| crystal | system | functional | remark | In 3d5/2 BE shift from the substrate signal [eV] |
|---|---|---|---|---|
| bare amorphous InGaZnO4 | surface In atom (bonded to 3 O, and to O of the adsorbate; 4.2 Å below the adsorbate-free surface's top heavy atom) beside adsorbed atomic O, coverage 0.86 per nm² | PBEsol ΔSCF on r2SCAN+rVV10 geometries | its lab check passed, but had no case like this; one small patch, and a learned potential made the glass; a bond of the surface opens | 0.13 |
| hydroxylated (111) surface of bixbyite-type In₂O₃ with a bridging OH coverage of 3.4 nm⁻² | surface In atom (bonded to 5 O, and to S of the adsorbate; 1.6 Å below the adsorbate-free surface's top heavy atom) beside reacted EtSH (split into C2H5S (on In) and H (on O)), at a coverage of 0.56/nm² | PBEsol ΔSCF on r2SCAN+rVV10 geometries | its lab check passed, but had no case like this; other products may be lower | 0.36 |